DFT results

When an In atom (bonded to 4 O; 3.50 Å from the defect) at interstitial H (charge +1; as a hydroxyl; nearest metals Ga at 2.7 Å, In at 2.8 Å, In at 2.8 Å, In at 2.8 Å and Zn at 2.9 Å) in amorphous indium gallium zinc oxide with an atomic ratio of In:Ga:Zn = 3:1:2 is calculated with r2SCAN (remark: such values missed their lab check, which had only other elements; a learned potential made the glass; includes a lasting rearrangement of the glass), the ¹¹⁵In NMR quadrupolar coupling parameter C_Q is 188 MHz and the quadrupolar asymmetry parameter η_Q is 0.79.